{"compound": "amorphous In-Ga oxide (In:Ga = 1:5)", "system": "Ga atom (neighbours O at 1.86, 1.91, 2.02 and 2.07 Å; nearest metal Ga at 2.82 Å; 1.81 Å from the defect) with the most spin in its sphere at an O vacancy with one H 3.3 Å away (charge 0; as H on metal; the missing O was bonded to 3 Ga; the metals nearest to the vacant site are Ga at 1.4 Å, Ga at 1.8 Å, Ga at 2.2 Å, Ga at 3.2 Å and Ga at 3.6 Å)", "method": "LAK on r2SCAN geometries", "remark": "not checked against measurements; a learned potential made the glass; the isotropic part lacks core polarization; this form is never the stable one in HSE06", "⁶⁹Ga isotropic hyperfine coupling constant [MHz]": 1809, "principal value of A(⁶⁹Ga) with the smallest magnitude [MHz]": 1743, "principal ⁶⁹Ga hyperfine coupling constant of intermediate magnitude [MHz]": 1744, "largest-magnitude ⁶⁹Ga A-tensor principal component [MHz]": 1941}
{"compound": "low-density non-crystalline InGaZnO4 (mass density 4.75 g/cm³)", "system": "Ga atom (neighbours O at 1.89, 1.89 and 1.91 Å; H at 1.56 Å; nearest metal Ga at 2.78 Å; 1.56 Å from the defect) at an O vacancy holding one H (charge 0; as H on metal; the missing O was bonded to 1 Ga and 2 Zn; nearest metals Ga at 1.7 Å, Zn at 2.8 Å, Zn at 2.8 Å, In at 3.0 Å and In at 3.6 Å)", "method": "r2SCAN meta-GGA", "remark": "not checked against measurements; a learned potential made the glass; this method's Ga and In couplings were 30 to 70% too small in two measured radicals; the isotropic part lacks core polarization; this form is never the stable one in HSE06", "⁶⁹Ga isotropic hyperfine coupling constant [MHz]": 16.4, "principal value of A(⁶⁹Ga) with the smallest magnitude [MHz]": 14.1, "principal ⁶⁹Ga hyperfine coupling constant of intermediate magnitude [MHz]": 14.4, "largest-magnitude ⁶⁹Ga A-tensor principal component [MHz]": 20.6}
{"compound": "amorphous indium gallium zinc oxide with an atomic ratio of In:Ga:Zn = 1:4:1", "system": "Ga atom (neighbours O at 1.88, 1.90, 1.94 and 2.34 Å; nearest metal Zn at 2.84 Å; 1.65 Å from the defect) with the most spin in its sphere at an O vacancy (charge +1; the missing O was bonded to 2 Ga and 1 Zn; nearest metals Ga at 1.7 Å, Zn at 1.7 Å, Ga at 2.9 Å, Ga at 3.1 Å and Ga at 3.3 Å)", "method": "r2SCAN meta-GGA", "remark": "not checked against measurements; a learned potential made the glass; this method's Ga and In couplings were 30 to 70% too small in two measured radicals; the isotropic part lacks core polarization; this form is never the stable one in HSE06", "⁶⁹Ga isotropic hyperfine coupling constant [MHz]": 2391, "principal value of A(⁶⁹Ga) with the smallest magnitude [MHz]": 2332, "principal ⁶⁹Ga hyperfine coupling constant of intermediate magnitude [MHz]": 2335, "largest-magnitude ⁶⁹Ga A-tensor principal component [MHz]": 2506}
{"compound": "amorphous gallium-zinc oxide (5:1 Ga:Zn)", "system": "Ga atom (neighbours O at 1.86, 1.87, 1.92 and 1.93 Å; H at 1.74 Å; nearest metal Ga at 2.89 Å; 1.74 Å from the defect) at an O vacancy holding one H (charge 0; as H on metal; the missing O was bonded to 2 Ga and 2 Zn; nearest metals Zn at 1.8 Å, Ga at 1.9 Å, Ga at 2.0 Å, Zn at 2.2 Å and Ga at 3.3 Å)", "method": "r2SCAN meta-GGA", "remark": "not checked against measurements; a learned potential made the glass; it may ionize in a larger cell; this method's Ga and In couplings were 30 to 70% too small in two measured radicals; the isotropic part lacks core polarization; this form is never the stable one in HSE06", "⁶⁹Ga isotropic hyperfine coupling constant [MHz]": 226, "principal value of A(⁶⁹Ga) with the smallest magnitude [MHz]": 213, "principal ⁶⁹Ga hyperfine coupling constant of intermediate magnitude [MHz]": 215, "largest-magnitude ⁶⁹Ga A-tensor principal component [MHz]": 249}